optB88-vdW//r²SCAN+rVV10 predicts that an inhibitor layer of HCOOH (bound by HCOOH → CHO2* + ½ H2) on bare Mo(110) (1.54 nm² cell) (remark: r2SCAN+rVV10 missed its lab check on layers' densities and losses; its electronic state is in doubt; the full layer is bonded otherwise than a lone molecule) has a differential reaction energy per molecule between coverages of 7.2 and 7.8 nm⁻² of 0.18 eV. r²SCAN+rVV10 on rev-vdW-DF2 geometries predicts that an ordered monolayer of the carboxylic acid C13H26O2 (R-COOH → RCOO* + H*, R = dodecyl, H* on a surface anion) on clean monoclinic WO3(001) (remark: not checked against measurements; a small difference, which magnifies errors; at one density or more, protons moved, so the layer isn't quite the equation's product) has an incremental reaction energy per added molecule (1.84 → 3.69 nm⁻², negative if exothermic) of -2.4 eV. r²SCAN+rVV10 gives an inhibitor layer of butanethiol (bound by BuSH + OH* → C4H9S* + H2O) on disordered RuO2 layer on Ru(0001), with 3.8 OH per nm² (a model of ruthenium's native oxide) (1.57 nm² cell) (remark: this method missed its lab check on layers' densities and losses; its electronic state is in doubt; one patch of a glass that a learned potential made; sensitive to the site) a differential reaction energy per molecule between coverages of 1.9 and 2.5 nm⁻² of -0.92 eV, a differential reaction energy per molecule between coverages of 2.5 and 3.2 nm⁻² of -1.27 eV and a differential reaction energy per molecule between coverages of 3.2 and 3.8 nm⁻² of -0.87 eV. r²SCAN+rVV10 gives an inhibitor layer of butyl(dimethylamino)dimethylsilane (bound by SiMe2(nBu)(NMe2) + H* → SiC6H15* + C2H7N) on SiOCH, modeled as methylated amorphous SiO2 with 2.8 Si-CH3 and 1.4 OH per nm² (in-plane cell area 1.45 nm²) (remark: this method missed its lab check on layers' densities and losses; another form might fill its gaps; one patch of a glass that a learned potential made; the slab may have a lower form) a differential reaction energy per molecule between coverages of 0 and 0.7 nm⁻² of -1.28 eV and a differential reaction energy per molecule between coverages of 0.7 and 1.4 nm⁻² of 0.18 eV.